## wurtzite GaN in P63mc, S on N's site next to Sn on Ga's site, net spin 0 μB at charge +2 and 1 μB at charge +1, in a metastable form at charge +2
r2SCAN + one-dimensional multiphonon theory with HSE06 coupling results
remark: the pair isn't bound at some charges; from an extrapolated curve; such values missed their lab check badly, and real capture can be far faster
direct multiphonon capture cross-section at 300 K (electron capture at charge +2): 1e-14 cm²

## N2O adsorbed on Mo(110) precovered with 1.8 CH2CHCHCH2 per nm², 1.12 nm² cell
rev-vdW-DF2 results
remark: the layer rearranges into a higher form than its reference, and a lower one may exist; an adsorbed state may be short-lived; it may split as it lands; the layer has a lower arrangement that the search missed
net Bader charge on the adsorbate: -1.69 e
work function change on adsorption: 0.29 eV
highest harmonic wavenumber of the adsorbate: 980 cm-1

## polar Pca2₁ phase of HfO2 with 6.25 cat.% Y and H on 3.12% of anion sites, stress-free, one quasi-random Hf30Y2O62H2 cell
r2SCAN+rVV10 results
mean Born effective charge of Y: 3.89 e
mean Born effective charge of Hf: 5.17 e
mean Born effective charge of O: -2.60 e
mean Born effective charge of H: -0.94 e

## the reaction Si3H8* → SiH3SiHSiH3* + H* on Si-terminated NbSi2(10-12) precovered with 16.9 Nb per nm², 1.53 nm² cell
rev-vdW-DF2 results
remark: this method missed its lab check on clean surfaces' barriers; the surface itself rearranges; the layer rearranges into a lower form than its reference; the layer is metastable; only an estimate, as no saddle converged; a reactant or product has no intact minimum
energy of the transition state relative to the gas-phase reactant: -2.45 eV
energy of the transition state less that on the clean surface, both relative to the gas: -1.12 eV

## rearranged form of bare monoclinic ZrO2(001), after adsorbing 2.8 HF per nm², removal of one surface atom as H2O(g), 1.07 nm² cell
r2SCAN+rVV10 results
remark: not checked against measurements; a rebuilt layer, which a real surface needn't reach; an upper bound
removal energy (at the easiest site found, with any ligands taken from the surface): 2.10 eV

## adsorbate-free W(110), band of the bend of CH bonded to two C and W (mixed with the C-C stretch of CH bonded to two C and W; the 4th highest in wavenumber of 7 such; 2 modes per cell) at the reacting site after the step aniline → NHPh* + H* (aniline dissociates at a bond to H), 1.1 nm² cell
DFT-PBEsol results
remark: not checked against measurements; the product may have lower forms
infrared intensity (per cell, field normal to the surface): 0.3 km/mol

## hydroxylated β-Ga2O3 substrate, (010) face, OH site density 5.8 nm^-2 (terminal) and 5.8 nm^-2 (bridging), reaction O-H* + Ta(NMe2)5 → O-Ta(NMe2)4* + HNMe2 (first ligand exchange), 1.37 nm² cell
transition-state theory on r2SCAN+rVV10 results
remark: this method missed its lab check on barriers
log10 of the rate constant of crossing the barrier in s⁻¹ (from the adsorbed state, 100 °C): 8.2
log10 of the rate constant of crossing the barrier in s⁻¹ (from the adsorbed state, 200 °C): 9.0
log10 of the rate constant of crossing the barrier in s⁻¹ (from the adsorbed state, 300 °C): 9.5
log10 of the rate constant of crossing the barrier in s⁻¹ (from the adsorbed state, 400 °C): 9.8

## amorphous indium zinc oxide with an atomic In:Zn ratio of 1:5, In atom (bonded to 6 O; 3.47 Å from the defect) at an O vacancy holding one H (charge -1; as H on metal; the missing O was bonded to 1 In and 3 Zn; nearest metals Zn at 1.7 Å, Zn at 1.9 Å, In at 2.1 Å, Zn at 2.6 Å and Zn at 2.9 Å)
DFT-r2SCAN results
remark: not checked against measurements; a learned potential made the glass; it may ionize in a larger cell; metals trap two of the electrons, and in HSE06 such forms are almost never as stable as charge +1; without the cell's charged background, about 0.2 eV higher per unit of positive charge; with the core hole its sign may differ
initial-state In 1s binding-energy shift (relative to its element's mean in the defect-free film): -0.06 eV
initial-state In 1s binding-energy shift (relative to the same atom without the defect): -0.13 eV

## zincblende ZnS, P(S), with the pure elements as reservoirs
rev-vdW-DF2 with HSE06 band edges results
remark: not checked against measurements
formation energy with Fermi level in mid gap: 1.91 eV
most stable charge with Fermi level in mid gap: -1 e

## ordered Hf0.5Zr0.5O2 in Pc, no. 7, W(Hf), polar orthorhombic phase, Hf and Zr in alternate (001) planes, charge +1, spin 1/2, about C1 symmetry, nucleus: Zr with 7 O at 2.03 to 2.28 Å, 3.49 Å from the atom with the most spin
DD-PBE0 on HSE06 geometries results
remark: not checked against measurements
quadrupole coupling eQVzz/h of ⁹¹Zr: 23.5 MHz

## one calcium atom on an unsupported 1H-phase WSe2 monolayer with one selenium vacancy on the upper side, where it lands from above, in a periodic sheet of 80 atoms
r2SCAN+rVV10 results
highest filled level relative to the vacuum (on the atom's side): -4.33 eV
lowest empty level relative to the vacuum (on the atom's side): -3.54 eV

## amorphous Ga-Zn oxide (Ga:Zn = 1:2), O atom (bonded to 1 Ga and 3 Zn; 3.31 Å from the defect) at an O vacancy holding one H (charge -1; as H on metal; the missing O was bonded to 1 Ga and 3 Zn; nearest metals Zn at 1.3 Å, Ga at 1.7 Å, Zn at 2.0 Å, Zn at 2.1 Å and Zn at 3.2 Å)
DFT-r2SCAN results
remark: such values missed their lab check; a learned potential made the glass; it may ionize in a larger cell; metals trap two of the electrons, and in HSE06 such forms are almost never as stable as charge +1
quadrupole coupling C_Q of ¹⁷O: 3.53 MHz
field-gradient asymmetry η: 0.42